Task: estimate the PBEsol+DMFT result for MgTiIrAl (110) (No. 216) (4.4-Å-thick slab).
Answer: largest persistent d-electron local moment in the paramagnet 0.476 μ_B and maximum equal-time d-shell moment 1.671 μ_B

Q: What does PBEsol+DMFT give for LaTiSi (No. 129)?
A: The largest persistent d-electron local moment in the paramagnet is 0.321 μ_B, the maximum equal-time d-shell moment is 1.648 μ_B and the quasiparticle mass renormalization is 1.192.

Task: estimate the PBEsol+DMFT result for La2NiPtO6 (C2/m) (remark: not the ground state).
Answer: largest persistent d-electron local moment in the paramagnet 1.807 μ_B and maximum equal-time d-shell moment 1.867 μ_B

Task: estimate the PBEsol+DMFT result for TaRuSi (No. 11).
Answer: largest persistent d-electron local moment in the paramagnet 0.101 μ_B, maximum equal-time d-shell moment 1.473 μ_B and quasiparticle mass renormalization 1.078